First-principles data

TiZrCN (P4/mmm, tetragonal), (110) facet, thickness t = 11.2 Å by LDA (remark: doubtful: it includes the strain energy of another functional's geometry) => surface energy 1.57 J m⁻²
ordered Zr0.5Ti0.5Si (P21/m, monoclinic), (010) facet, thickness t = 7.4 Å by LDA (remark: doubtful: it includes the strain energy of another functional's geometry) => surface energy 2.19 J m⁻²
Li3SbS3 (R-3) by BLYP => computed maximum gap around the Fermi energy 2.117 eV, computed energy separation between the highest filled and lowest empty states 2.117 eV
NaMnSb (P4/nmm, tetragonal), (100) facet, thickness t = 10.8 Å by LDA (remark: not the ground state) => mean density of states in a window of roughly ±0.2 eV centred on EF 0.780 states/eV per atom, spin polarisation near the Fermi level -15.83 %, max. atomic spin moment ms 3.709 Bohr magnetons
AgAuRe2O8 (I-4) by PBEsol (remark: doubtful) => directional harmonic mean hole mass ⟨1/mh*⟩⁻¹ 2.058 m_0
zinc monoselenide by PBEsol => lattice constant a 5.630 angstrom [measured: a = 5.667 Å (cubic)]
ordered Mg0.4Zn0.6O (Imm2, orthorhombic), substitutional N on the O site (site 3 of 3), 20% N doping by r2SCAN => lattice constant a 3.191 angstrom, b 15.92 angstrom, length of lattice vector c 4.730 angstrom, average bond length at the dopant site (4 nearest neighbors) 2.021 angstrom, relative change in volume per atom 1.568 %
rock-salt lead sulphide (Fm-3m, cubic) by LDA => formation energy from the elements -0.62 eV per atom [measured: formation enthalpy -24 kcal/mol (galena, 298 K)]
Co2B (I4/mcm), (101) surface, 7.9 Å film by PBEsol => mean nearest-neighbour distance 2.050 angstrom, vertical distance between the film's topmost and bottommost nuclei 6.721 angstrom, minimum nearest-neighbour distance 2.012 angstrom
t-zirconium oxide, (100) facet, thickness t = 5.4 Å by PBEsol => electron affinity χ 2.16 eV [measured: ZrO2 (phase not stated): electron affinity 2.4 eV]
Ti2PtNiSi2 (Pmn21, orthorhombic) by r2SCAN => mean density of states in a window of roughly ±0.4 eV centred on EF 0.424 states/eV per atom
CdHgSTe (R3m), (11-20) surface, 6.7 Å film by PET-OMAD-S (machine-learned potential) => surface energy 0.21 J m⁻²
indium sesquioxide, (0001)-oriented slab, thickness ≈ 10 Å, Y substituted for the outermost In by HSE06@PBE => computed minimum direct band gap 3.517 eV
Sc4Y3N7 (C2/m), neutral Y vacancy (site 1 of 2), 42-atom cell, from the pure elements by PBEsol => formation energy E_f 8.56 eV
NbWS3Se (Cm), sheet, 1 layer by PBE+D3(BJ) => mean density of states in a window of roughly ±0.2 eV centred on EF 0.471 states/eV per atom
Zr2CoP (P21/m, monoclinic) by LDA => mean density of states in a window of roughly ±0.2 eV centred on EF 0.858 states/eV per atom
Fe2PCl (P4mm, tetragonal), two-dimensional structure, 2-layer-thick film by LDA (remark: doubtful) => cleavage energy Ecl 0.44 J m⁻²
ordered Cd0.2Zn0.8S0.8Se0.2 (R3m, rhombohedral) by PBE => lowest zone-center optical phonon frequency (negative if imaginary) 30.50 cm^-1
L11 PtCo (R-3m), (11-20) surface, 8.1 Å film by PBE => mean density of states in a window of roughly ±0.2 eV centred on EF 1.301 states/eV per atom, spin polarisation near the Fermi level -71.40 %, max. atomic spin moment ms 2.042 Bohr magnetons
ZnSb2O4 (P42/mbc), Cu substituting for Zn, 1 in 4 by revPBE+D3(BJ) => computed maximum gap around the Fermi energy 0.940 eV, computed energy separation between the highest filled and lowest empty states 0.265 eV
ordered In0.5Al0.5P0.5Sb0.5 (P3m1, trigonal) by PBE => volume per atom 27.8 A^3/atom
Co3Ni2Si10 (C2/m) by PBE => mean density of states in a window of roughly ±0.4 eV centred on EF 0.219 states/eV per atom
WTiO4 (I-4m2, tetragonal), (100) facet, thickness t = 3.9 Å by PBEsol => mean density of states in a window of roughly ±0.2 eV centred on EF 0.479 states/eV per atom
ordered LiInSe0.5S1.5 (C2, monoclinic), neutral antisite Se on the S sublattice (site 2 of 2), simulation box of 48 atoms by PBEsol => computed maximum gap around the Fermi energy 1.954 eV, computed energy separation between the highest filled and lowest empty states 1.954 eV